First-principles data

| Crystal | Symmetry | System | Functional | Result |
|---|---|---|---|---|
| Ga1 In1 Mg1 Te4 | I-4 | - | r2SCAN+rVV10 | ΔH_f -0.59 eV atom⁻¹ |
| Ba21 F12 O1 S8 Se6 | Cm | - | DFT-r2SCAN | theoretical density 4.65 g/cc; E_hull (compound itself excluded from the hull) 27 meV atom⁻¹; cohesive energy 5.04 eV atom⁻¹ |
| Ac1 N3 W1 | R3c | - | DFT-HSE06 | theoretical E_g^dir 1.91 eV |
| Mg2 Na3 O6 Sb1 | C2/m | - | DFT-r2SCAN | net spin moment 0.00 μ_B/atom |
| MoCd7As16 | I222 | (101) surface | r2SCAN+rVV10 | E_surf 0.57 J m-2 |
| Na3Sc2V3O12 garnet | - | - | DFT-r2SCAN | ε_elec from r2SCAN 3.78 |
| N1 Sc2 | R-3m | - | DFT-r2SCAN | theoretical density 3.60 g/cc; cohesive energy 5.70 eV atom⁻¹; D(E_F) 0.744 per eV per atom |
| Al3 B4 O12 Tl1 | R32 | - | r2SCAN+rVV10 | ΔH_f -2.71 eV atom⁻¹ |